DFT results

We ran DFT-r2SCAN on LaRhP (I41md) and found that its √⟨u_c²⟩ of La at 298 K is 0.088 Å, its root mean square atomic displacement (La, ⊥ c, 298 K) is 0.086 Å, its √⟨u_c²⟩ of Rh at 298 K is 0.086 Å, its root mean square atomic displacement (Rh, ⊥ c, 298 K) is 0.089 Å, its √⟨u_c²⟩ of P at 298 K is 0.080 Å and its root mean square atomic displacement (P, ⊥ c, 298 K) is 0.089 Å.

When InP3O9 (indium metaphosphate) (Cc) is calculated with DFT-r2SCAN, the square root of the a-axis mean-square displacement of O at 298 K is 0.108 Å, the b-axis RMS displacement of O at 298 K is 0.114 Å and the √⟨u_c²⟩ of O at 298 K is 0.111 Å.

We ran DFT-r2SCAN on MgBeSe2 (Cm) and found that its square root of the a-axis mean-square displacement of Se at 298 K is 0.095 Å, its b-axis RMS displacement of Se at 298 K is 0.097 Å and its √⟨u_c²⟩ of Se at 298 K is 0.092 Å.

We ran r2SCAN+U on Sr3AcFe2O8 (Amm2) and found that its square root of the a-axis mean-square displacement of Ac at 298 K is 0.074 Å, its b-axis RMS displacement of Ac at 298 K is 0.072 Å, its √⟨u_c²⟩ of Ac at 298 K is 0.059 Å, its square root of the a-axis mean-square displacement of O at 298 K is 0.088 Å, its b-axis RMS displacement of O at 298 K is 0.088 Å and its √⟨u_c²⟩ of O at 298 K is 0.085 Å.

When SrTiGe2O7 (C2) is calculated with DFT-r2SCAN, the square root of the a-axis mean-square displacement of Sr at 298 K is 0.091 Å, the b-axis RMS displacement of Sr at 298 K is 0.072 Å, the √⟨u_c²⟩ of Sr at 298 K is 0.106 Å, the square root of the a-axis mean-square displacement of Ti at 298 K is 0.064 Å, the b-axis RMS displacement of Ti at 298 K is 0.068 Å and the √⟨u_c²⟩ of Ti at 298 K is 0.066 Å.

When Si5H8Cl4 (I-4) is calculated with r2SCAN+rVV10, the √⟨u_c²⟩ of Si at 298 K is 0.148 Å, the root mean square atomic displacement (Si, ⊥ c, 298 K) is 0.149 Å, the √⟨u_c²⟩ of H at 298 K is 0.230 Å, the root mean square atomic displacement (H, ⊥ c, 298 K) is 0.238 Å, the √⟨u_c²⟩ of Cl at 298 K is 0.180 Å and the root mean square atomic displacement (Cl, ⊥ c, 298 K) is 0.171 Å.

We ran r2SCAN+rVV10 on Zn3Al2Te6 (R3) and found that its √⟨u_c²⟩ of Zn at 298 K is 0.126 Å, its root mean square atomic displacement (Zn, ⊥ c, 298 K) is 0.126 Å, its √⟨u_c²⟩ of Al at 298 K is 0.108 Å, its root mean square atomic displacement (Al, ⊥ c, 298 K) is 0.114 Å, its √⟨u_c²⟩ of Te at 298 K is 0.105 Å and its root mean square atomic displacement (Te, ⊥ c, 298 K) is 0.110 Å.

We ran DFT-r2SCAN on InGa2F9 (P321) and found that its √⟨u_c²⟩ of In at 298 K is 0.071 Å, its root mean square atomic displacement (In, ⊥ c, 298 K) is 0.085 Å, its √⟨u_c²⟩ of Ga at 298 K is 0.070 Å, its root mean square atomic displacement (Ga, ⊥ c, 298 K) is 0.081 Å, its √⟨u_c²⟩ of F at 298 K is 0.110 Å and its root mean square atomic displacement (F, ⊥ c, 298 K) is 0.112 Å.

We ran r2SCAN+rVV10 on AgGaTeSe (I2_12_12_1) and found that its square root of the a-axis mean-square displacement of Te at 298 K is 0.121 Å, its b-axis RMS displacement of Te at 298 K is 0.129 Å, its √⟨u_c²⟩ of Te at 298 K is 0.135 Å, its square root of the a-axis mean-square displacement of Se at 298 K is 0.127 Å, its b-axis RMS displacement of Se at 298 K is 0.124 Å and its √⟨u_c²⟩ of Se at 298 K is 0.141 Å.

We ran r2SCAN+rVV10 on MgSnAsP (I2_12_12_1) and found that its square root of the a-axis mean-square displacement of Mg at 298 K is 0.115 Å, its b-axis RMS displacement of Mg at 298 K is 0.115 Å, its √⟨u_c²⟩ of Mg at 298 K is 0.120 Å, its square root of the a-axis mean-square displacement of Sn at 298 K is 0.103 Å, its b-axis RMS displacement of Sn at 298 K is 0.100 Å and its √⟨u_c²⟩ of Sn at 298 K is 0.096 Å.

When Ta2O5 (Cm) is calculated with DFT-r2SCAN, the square root of the a-axis mean-square displacement of Ta at 298 K is 0.063 Å, the b-axis RMS displacement of Ta at 298 K is 0.062 Å, the √⟨u_c²⟩ of Ta at 298 K is 0.060 Å, the square root of the a-axis mean-square displacement of O at 298 K is 0.081 Å, the b-axis RMS displacement of O at 298 K is 0.085 Å and the √⟨u_c²⟩ of O at 298 K is 0.077 Å.

When low-cristobalite aluminium orthophosphate (C222_1) is calculated with DFT-r2SCAN, the square root of the a-axis mean-square displacement of O at 298 K is 0.140 Å, the b-axis RMS displacement of O at 298 K is 0.140 Å and the √⟨u_c²⟩ of O at 298 K is 0.127 Å.

We ran r2SCAN+U on BaCoOsO6 (P312) and found that its √⟨u_c²⟩ of Ba at 298 K is 0.082 Å, its root mean square atomic displacement (Ba, ⊥ c, 298 K) is 0.108 Å, its √⟨u_c²⟩ of Co at 298 K is 0.086 Å, its root mean square atomic displacement (Co, ⊥ c, 298 K) is 0.068 Å, its √⟨u_c²⟩ of Os at 298 K is 0.083 Å and its root mean square atomic displacement (Os, ⊥ c, 298 K) is 0.066 Å.

We ran r2SCAN+rVV10 on In2Se3 (indium sesquiselenide) (Cc) and found that its square root of the a-axis mean-square displacement of In at 298 K is 0.128 Å, its b-axis RMS displacement of In at 298 K is 0.129 Å, its √⟨u_c²⟩ of In at 298 K is 0.123 Å, its square root of the a-axis mean-square displacement of Se at 298 K is 0.127 Å, its b-axis RMS displacement of Se at 298 K is 0.128 Å and its √⟨u_c²⟩ of Se at 298 K is 0.137 Å.

We ran r2SCAN+U on BiMnWO6 (Cc) and found that its square root of the a-axis mean-square displacement of Bi at 298 K is 0.094 Å, its b-axis RMS displacement of Bi at 298 K is 0.088 Å, its √⟨u_c²⟩ of Bi at 298 K is 0.082 Å, its square root of the a-axis mean-square displacement of Mn at 298 K is 0.066 Å, its b-axis RMS displacement of Mn at 298 K is 0.070 Å and its √⟨u_c²⟩ of Mn at 298 K is 0.089 Å.

We ran DFT-r2SCAN on AgCd2GaO4 (I-42m) and found that its √⟨u_c²⟩ of Ag at 298 K is 0.283 Å, its root mean square atomic displacement (Ag, ⊥ c, 298 K) is 0.145 Å, its √⟨u_c²⟩ of Cd at 298 K is 0.145 Å, its root mean square atomic displacement (Cd, ⊥ c, 298 K) is 0.115 Å, its √⟨u_c²⟩ of Ga at 298 K is 0.111 Å and its root mean square atomic displacement (Ga, ⊥ c, 298 K) is 0.101 Å.

When ScP3O9 (scandium metaphosphate) (Cc) is calculated with DFT-r2SCAN, the square root of the a-axis mean-square displacement of Sc at 298 K is 0.074 Å, the b-axis RMS displacement of Sc at 298 K is 0.080 Å, the √⟨u_c²⟩ of Sc at 298 K is 0.077 Å, the square root of the a-axis mean-square displacement of P at 298 K is 0.077 Å, the b-axis RMS displacement of P at 298 K is 0.078 Å and the √⟨u_c²⟩ of P at 298 K is 0.079 Å.

We ran r2SCAN+U on Ni(O2)F (C222_1) and found that its square root of the a-axis mean-square displacement of Ni at 298 K is 0.103 Å, its b-axis RMS displacement of Ni at 298 K is 0.073 Å, its √⟨u_c²⟩ of Ni at 298 K is 0.081 Å, its square root of the a-axis mean-square displacement of O at 298 K is 0.098 Å, its b-axis RMS displacement of O at 298 K is 0.079 Å and its √⟨u_c²⟩ of O at 298 K is 0.090 Å.

When Li2MnSnS4 (Pc) is calculated with DFT-r2SCAN, the square root of the a-axis mean-square displacement of Li at 298 K is 0.152 Å, the b-axis RMS displacement of Li at 298 K is 0.148 Å, the √⟨u_c²⟩ of Li at 298 K is 0.148 Å, the square root of the a-axis mean-square displacement of Mn at 298 K is 0.124 Å, the b-axis RMS displacement of Mn at 298 K is 0.119 Å and the √⟨u_c²⟩ of Mn at 298 K is 0.125 Å.

When Ag2Ga2Te3Se (C2) is calculated with r2SCAN+rVV10, the square root of the a-axis mean-square displacement of Ag at 298 K is 0.176 Å, the b-axis RMS displacement of Ag at 298 K is 0.170 Å, the √⟨u_c²⟩ of Ag at 298 K is 0.179 Å, the square root of the a-axis mean-square displacement of Ga at 298 K is 0.117 Å, the b-axis RMS displacement of Ga at 298 K is 0.123 Å and the √⟨u_c²⟩ of Ga at 298 K is 0.123 Å.

We ran r2SCAN+rVV10 on K2MgSnTe4 (I-42m) and found that its √⟨u_c²⟩ of Te at 298 K is 0.129 Å and its root mean square atomic displacement (Te, ⊥ c, 298 K) is 0.127 Å.

We ran r2SCAN+U on KV(HPO3)2 (Cmc2_1) and found that its square root of the a-axis mean-square displacement of K at 298 K is 0.140 Å, its b-axis RMS displacement of K at 298 K is 0.142 Å, its √⟨u_c²⟩ of K at 298 K is 0.134 Å, its square root of the a-axis mean-square displacement of V at 298 K is 0.068 Å, its b-axis RMS displacement of V at 298 K is 0.070 Å and its √⟨u_c²⟩ of V at 298 K is 0.104 Å.

We ran DFT-r2SCAN on Y(CH3ON)2(HCO2)3 (C2) and found that its square root of the a-axis mean-square displacement of O at 298 K is 0.137 Å, its b-axis RMS displacement of O at 298 K is 0.155 Å and its √⟨u_c²⟩ of O at 298 K is 0.139 Å.

When SrGa2As2O7 (R32) is calculated with DFT-r2SCAN, the √⟨u_c²⟩ of O at 298 K is 0.137 Å and the root mean square atomic displacement (O, ⊥ c, 298 K) is 0.143 Å.